DFT results

trigonal ThMgAsN (space group P3m1, no. 156) by r2SCAN → bulk modulus B 100 GPa
Ni3InGa2 (space group P6/mmm), spin-orbit: if heavy by phonons alone in r2SCAN, at 300 K → r2SCAN electron-phonon resistivity at room temperature, SOC-corrected where applicable 8.82 micro-ohm cm, electron MFP at room temperature (r²SCAN, incl. SOC correction if any) 12.9 nm
tetragonal MgBe3Se4 (space group P-4m2, no. 115), carriers: holes by a thermal average over PBEsol's bands (fitted to HSE06's, with spin-orbit coupling) → m*h,cond (HSE06 bands) 0.947 mₑ
rhombohedral K2MgNb4O8 (space group R-3m, no. 166) by HSE06 → mean atomic volume 12 Å^3/atom
hexagonal Al2WO6 (11-20) surface (space group P6/mcc, no. 192) by r2SCAN → E_vac − E_VBM 6.8 eV
monoclinic (B3P4H16)(BF4) (space group P2_1/m, no. 11) by r2SCAN+rVV10 → bulk modulus B 11 GPa
monoclinic NbTe3I (space group C2/c, no. 15) by HSE06 → theoretical band-gap energy 1.0 eV
orthorhombic BeAlCrO4 (space group Pnma, no. 62) by r2SCAN+U → rigidity modulus 148 GPa, E 366 GPa
Ba2ErPaO6 (space group C2/m) by r2SCAN+rVV10 → ρ 7.80 g cm⁻³, energy relative to competing phases -70 meV per atom
rhombohedral ZnBe4Te5 (space group R3m, no. 160) by r2SCAN → rigidity modulus 37 GPa, E 92 GPa
hexagonal Mg7Si2B10 (space group P-6m2, no. 187) by r2SCAN → bulk modulus B 125 GPa
λ-LaBO3 by r2SCAN → magnetic moment per atom 0.0 μB/atom